Simulation summary

r2SCAN+rVV10 gives the reaction SnH4(g) + H* → SnH3* + H2(g) (exchange with a surface group; the two bonds swap partners) at a surface Sn atom next to Ge on H-covered Ge(001)-2×1 (2.56 nm² cell) a product-state bond length of the newly formed Sn–Sn bond of 2.79 Å.